Calculated properties

ZnPt3CaSr (R3m), at a pressure of 10 GPa by HSE06 hybrid DFT → volume 17.8 Å3/atom
Sn2Ge5Pb (R3m) by HSE03 → volume 28.3 Å3/atom
PtCu4 (C2/m) by DFT-LDA → volume 11.7 Å3/atom
ZnAgRbSe2 (Cmme) by HSE06 hybrid DFT → volume 28.9 Å3/atom
TlAgGeBr6 (P312) by r²SCAN+SOC → volume 33.1 Å3/atom
Ag2La2O5 (C2/m), at a pressure of 2 GPa by HSE06 hybrid DFT → volume 14.9 Å3/atom
Ni4RhNb (F-43m) by HSE06 hybrid DFT → volume 11.9 Å3/atom
SnCdPb2Te4 (R3m), +2% axial strain in the [0001] direction by DFT-LDA → volume 30.4 Å3/atom
KSr2SbO (P4/mmm) by ωB97X → volume 27.3 Å3/atom
ZnRu4La2Ge3 (P-4m2) by MACE-MPA-0 (machine-learned potential) → volume 18.9 Å3/atom
TiZr2Te2 (Cmcm) by BEEF-vdW → volume 25.4 Å3/atom
ordered PbS0.5Se0.25Te0.25 (P4mm) by DFT-LDA → volume 27.3 Å3/atom